With r²SCAN, we obtain for one impact of a neutral 50 eV Ar atom on initially bare monoclinic HfO2(-111), after adding 10.7 HF per nm² (normal incidence, impact line 1.26 Å from a H atom 0.3 Å below the top and 1.79 Å from a F atom 0.2 Å below the top, slab at 0 K, at peak force on the projectile) (remark: not checked against measurements; one trajectory, not a mean) a potential energy V (zero for the slab at rest with the projectile far away) of 15.61 eV.
Calculations on an anatase cell of 16 TiO₂ units with 1 Pb and 2 Ta occupying Ti positions (space group P1, fully optimized lattice, most stable atomic arrangement found, axes referred to ideal anatase with a ≤ b) with GGA-PBEsol (remark: not checked against measurements; the cell is polar, so this may be a frozen ferroelectric's response; includes local shifts around the defects) yield a P_ion (formal charges) of 3.7 μC cm⁻².
With PBE0-D3(BJ)//ωB97X-D3(BJ), we obtain for the gas-phase ligand exchange MoHF5 + SiH4 → MoH2F4 + SiH3F (remark: not checked against measurements; a lower saddle may exist) a Δ‡H at 298 K (singlet PES, referenced to separated reactants) of 55.6 kJ/mol.
Calculations on a vanadium substitutional on silicon in 4H-SiC (4H polytype, charge 0, spin 1/2, on the quasi-cubic site of Si, about Cs symmetry, nucleus: V with 4 C at 1.95 to 1.99 Å, part of the defect and with the most spin) with HSE (remark: transition-metal guests' couplings missed their lab check; the orbital term is left out, and may be large) yield an isotropic hyperfine constant a_iso of vanadium-51 of -63.0 MHz and an axial anisotropy (A∥ − A_iso)/2 of the ⁵¹V hyperfine tensor of -92.1 MHz.
Calculations on the recoil ejection of W from the surface of W(110)-(2×1)-O, 0.5 ML O in threefold hollow sites (kick along the outward normal to W, 10 W-W and 1 W-O bonds to the surface, 1.20 Å below the highest atom, 1.13 nm² cell at 0 K, one trajectory at 11.22 eV recoil) with r2SCAN molecular dynamics yield a largest force drawing W back toward the surface of 4.62 eV/Å, a height of the W atom above its initial position when the force peaks of 0.53 angstrom, a θ_exit (from the surface normal, as the W comes clear) of 28 degrees, a lateral kinetic energy of the W atom as it clears the surface of 0.14 eV, a slab kinetic energy at the moment of W escape of 0.81 eV and a largest slab-atom displacement at the moment the ejected W comes clear of 0.39 angstrom.
Calculations on Br trapped at a vacancy of Al in Ni2Al3 (P-3m1) (the lowest of the inequivalent Al sites, Br next to 5 Ni and 3 Al) with PBEsol on rescaled r2SCAN geometries (remark: not checked against measurements; the lowest interstitial has a host atom off its site, which may take a high barrier to reach; includes the vacancy's move to another kind of site) yield a binding energy Eb between the vacancy and the Br interstitial (zero-point vibrations omitted, positive if binding is favourable) of 3.35 eV and a Br–vacancy binding energy (relative to interstitial Br, positive for attraction, with r2SCAN ZPE correction) of 3.36 eV.
Calculations on the band of the umbrella of CH3 bonded to Si (2 modes per cell) at the reacting site after the step O-H* + SiMe3(NEt2) → O-SiMe2(NEt2)* + CH4 on (101)-oriented alpha-cristobalite SiO₂ with 4.9 Q3 Si-OH surface sites per nm² (cell area 1.6 nm²) with r2SCAN+rVV10 (remark: such values missed their lab check in r2SCAN+rVV10; the product may have lower forms) yield a minimum harmonic wavenumber among the band's modes of 1272 cm-1 and a highest harmonic frequency in the band of 1280 cm-1.
With RPBE on rescaled r2SCAN geometries, we obtain for a free-standing 1.99 nm thick (001) film of Al₃Hf (I4/mmm) (D0_22, 9-layer slab with Al termination on both sides, T = 300 K, transport along [110]) (remark: not checked against measurements) a width-normalized ballistic conductance at ΔEF = -0.2 eV of 9.60 G₀/nm, a width-normalized ballistic conductance at ΔEF = -0.1 eV of 9.99 G₀/nm, a width-normalized ballistic conductance at ΔEF = +0.1 eV of 9.79 G₀/nm and a width-normalized ballistic conductance at ΔEF = +0.2 eV of 10.3 G₀/nm.
With transition-state theory on RPBE//r2SCAN+rVV10, we obtain for the etch step (*N)2Si(OH)2 + H3PO4(g) → (*N)Si(OH)2(OPO(OH)2)···*NH (H3PO4 adding across the Si-N back bond; once the site has reacted with 1 H2O; the site also has a dative bond to *NH2) on (0001) surface of β-Si₃N₄ with 6.0 NH₂ nm⁻² and 6.0 NH nm⁻² (1.50 nm² surface cell) (remark: r2SCAN+rVV10 missed its lab check on barriers; a higher saddle may lie on the way) a log10 of the rate per vacant site in s⁻¹ for barrier crossing from the gas phase, 1 Torr and 600 °C of -0.6, a log10 of the unimolecular rate constant in s⁻¹ at 25 °C, adsorbed state to transition state of -1.1, a log10 of the unimolecular rate constant in s⁻¹ at 250 °C, adsorbed state to transition state of 5.3 and a log10 of the unimolecular rate constant in s⁻¹ at 600 °C, adsorbed state to transition state of 8.7.
Calculations on a Ga atom (bonded to 4 O; to 5 O without the defect; 4.00 Å from the defect) at an O vacancy holding one H (charge -1; as H on metal; the missing O was bonded to 2 Ga and 1 Zn; nearest metals Ga at 1.4 Å, Ga at 2.1 Å, Zn at 2.6 Å, Ga at 2.9 Å and Ga at 3.1 Å) in amorphous In-Ga-Zn-O (In:Ga:Zn = 1:2:1) with LAK on r2SCAN geometries (remark: such values missed their lab check; a learned potential made the glass; it may ionize in a larger cell; metals trap two of the electrons, and in HSE06 such forms are almost never as stable as charge +1) yield a ⁷¹Ga quadrupolar coupling constant C_Q of 15.2 MHz.
With RPBE//rev-vdW-DF2, we obtain for Si₃H₈/IrSi(011) (b < a < c setting, Si-terminated) with 7.6 Si/nm² preadsorbed (surface cell area 1.57 nm²) (remark: the same calculation in rev-vdW-DF2 missed its lab check on clean surfaces) a chemisorption or physisorption energy (negative if bound) of 0.36 eV.
With r2SCAN on r2SCAN+rVV10 geometries, we obtain for 2H-MoSe₂ (P63/mmc) doped on the Se site to S/(S + Se) = 6.25% (2.0×10²¹ cm⁻³) (layered crystal in bulk form, neutral dopant superlattice, r2SCAN+rVV10 cell parameters of the undoped host, SOC excluded) (remark: not checked against measurements) a ratio of free-carrier concentration in the host bands to dopant concentration of 0.00.
Calculations on an In atom (neighbours O at 2.13, 2.17, 2.17 and 2.22 Å; H at 1.79 Å; nearest metal In at 3.25 Å; 1.79 Å from the defect) at an O vacancy holding one H (charge -1; as H on metal; the missing O was bonded to 2 In, 1 Ga and 1 Zn; nearest metals Ga at 2.1 Å, In at 2.1 Å, Zn at 2.5 Å, In at 2.5 Å and In at 3.6 Å) in amorphous In-Ga-Zn-O (In:Ga:Zn = 3:2:1) with r2SCAN ΔSCF (remark: not checked against measurements; a learned potential made the glass; metals trap two of the electrons, and in HSE06 such forms are almost never as stable as charge +1; includes a lasting rearrangement of the glass; without the cell's charged background, about 0.2 eV higher per unit of positive charge) yield an In 3d XPS binding energy shift vs. the mean over In atoms in the defect-free film of -0.25 eV.
Calculations on an aluminum substitutional on lanthanum in bixbyite La₂O₃ (Wyckoff position 24d, 6 O neighbors, mean distance 2.45 Å, chemical potentials referenced to the elemental phases (Δμi = 0)) with r2SCAN with HSE06 band edges (remark: not checked against measurements) yield an E_form (EF at midgap) of 2.97 eV and a q minimizing the formation energy E_f(q) at EF = Eg/2 above the VBM of 0.00 e.
With optB88-vdW//rev-vdW-DF2, we obtain for SiH₃CH₃ on tetragonal WSi₂(112), Si-terminated, precovered with CO (9.6 nm⁻²) (surface cell area 1.24 nm²) (remark: the same calculation in rev-vdW-DF2 missed its lab check on clean surfaces; the surface itself rearranges; the layer rearranges into a lower form than its reference; the layer has a lower arrangement that the search missed; the search may have missed a lower arrangement of the layer; may include a further rebuilding of the surface; the layer is metastable) a chemisorption or physisorption energy (negative if bound) of -0.48 eV and a change in adsorbate binding energy from the clean surface (positive = weakened, negative = strengthened) of -0.11 eV.
Calculations on an O atom (bonded to 3 Ga; 3.52 Å from the defect) at an O vacancy holding two H (charge 0; as two H on metals; the missing O was bonded to 3 Ga; nearest metals Ga at 1.7 Å, Ga at 1.9 Å, Ga at 2.1 Å, Zn at 2.9 Å and Ga at 3.0 Å) in Ga-Zn-O in the amorphous phase (Ga:Zn at. ratio 5:1) with LAK on r2SCAN geometries (remark: such values missed their lab check; a learned potential made the glass) yield a C_Q(¹⁷O) of 3.37 MHz.